PBE gives monoclinic Ga1 In1 N3 Y1 [Cc, monoclinic] a mean atomic volume of 15.1 Å3/atom. PBE predicts that the (010) surface of Hf2Zr3C2N3 [Immm] (6.8 Å film) has a work function Φ of 2.44 eV. LDA predicts that a film, in (10-10) orientation, of iron selenide (FeSe) (t ≈ 10 Å, outermost Se atoms replaced with S) has a magnetic moment of 1.05 μ_B/atom. optB88-vdW gives a neutral vacant tin site in cubic Ge4 Si3 Sn1 [P-43m, cubic] (32-atom supercell, elemental reference states) (remark: doubtful: it includes the strain energy of another functional's geometry) an E_f of 1.82 eV. PBEsol gives a scandium dopant on a tantalum site in orthorhombic C1 Ta1 Ti1 [Imma, orthorhombic] (6.25% Sc-doped) an a of 6.094 angstrom, a lattice parameter b of 6.135 angstrom, a unit cell dimension c of 8.519 angstrom, an avg. dopant–NN distance (3 neighbors) of 2.216 angstrom and a relative change in volume per atom of 0.667 %. PBEsol gives a (11-20)-oriented trigonal Ga1 In2 Sb3 surface [P3m1, trigonal] (film thickness 4.5 Å) a mean nearest-neighbor separation of 2.698 angstrom, a vertical distance between the film's topmost and bottommost nuclei of 3.035 angstrom and a shortest interatomic distance of 2.605 angstrom. MACE-MPA-0 (machine-learned potential) predicts that a (001)-oriented orthorhombic O3 Pd1 Sr2 surface [Immm, orthorhombic] (film thickness 12.7 Å) has a surface energy γ of 0.65 J/m2. PBE0 gives a tin dopant on an arsenic site (site 2 of 3) in monoclinic Al1 As1 In1 P1 [Pm, monoclinic] (1 out of 6) a computed width of the largest electronic gap close to EF of 0.666 eV and a computed HOMO-LUMO gap of 0.000 eV. PBEsol gives a (110)-oriented NaCl-type lutetium monosulfide surface (film thickness 7.5 Å) a mean nearest-neighbor separation of 2.610 angstrom, a vertical distance between the film's topmost and bottommost nuclei of 5.789 angstrom and a shortest interatomic distance of 2.561 angstrom. PBEsol gives hexagonal Co7 Fe1 [P-6m2, hexagonal] a magnetic moment of 1.68 μ_B/atom. PBEsol gives Ni2AuSn [Fm-3m] a mean atomic volume of 14.2 Å3/atom. LDA gives a (010)-oriented H-lanthanum borate surface [P21/m, monoclinic] (film thickness 10.3 Å) (remark: doubtful: it includes the strain energy of another functional's geometry) a surface energy γ of 1.20 J/m2. PBEsol predicts that tetragonal S1 Se2 Te1 Zn4 [P-42m, tetragonal] has a mean atomic volume of 22.9 Å3/atom. HSE06@PBE predicts that a (11-20)-oriented rhombohedral lithium niobate surface [R3c, rhombohedral] (film thickness 5.2 Å) has an E_vac − E_VBM of 7.93 eV. PBE gives a (10-10)-oriented alpha-sodium disulfide surface (film thickness 11.1 Å) an E_vac − E_VBM of 3.77 eV. PET-OMAD-S (machine-learned potential) predicts that a (100) slab of orthorhombic tellurium (Te) [Cmmm, orthorhombic] (film thickness 9.0 Å) has a surface energy γ of 0.37 J/m2. PBEsol gives a (110)-oriented tetragonal Cu3 Ni1 Ru1 surface [I4mm, tetragonal] (film thickness 3.6 Å) a surface energy γ of 2.18 J/m2. PBE gives wurtzite zinc oxide (remark: doubtful: it includes the strain energy of another functional's geometry) a formation energy per atom of -1.42 eV/atom. In the lab, it shows a formation enthalpy of -83.17 kcal/mol (wurtzite). r2SCAN+rVV10 predicts that an indium dopant on a tin site in inverse spinel magnesium orthostannate [Imma, orthorhombic] (1 out of 4) has a total magnetization of the cell of 1 Bohr magnetons and a maximum atom-resolved spin moment of 0.250 Bohr magnetons. PBE predicts that a (110)-oriented tetragonal N5 Sc3 Y2 surface [I4/mmm, tetragonal] (film thickness 7.1 Å) has an E_vac − E_VBM of 3.22 eV. vdW-DF-cx predicts that a 2D sheet of rhombohedral Hg2 I1 P1 [R3m, rhombohedral] (layer count 3) has a cleavage energy Ecl of 0.37 J/m2. AM05 predicts that Cd4Se3Te [Pmm2] has a formation energy per atom of -0.53 eV/atom. r²SCAN gives 4H-silicon carbide [P63mc, hexagonal] a computed E_gap of 2.60 eV. In the lab, SiC (P63mc) shows a band gap of 3.3 eV (4H, indirect). LDA predicts that a zinc dopant on a cobalt site in trigonal Co1 Cu1 Ga3 [P3m1, trigonal] (1 out of 6) (remark: doubtful: it includes the strain energy of another functional's geometry) has a substitution energy E_sub of 1.39 eV.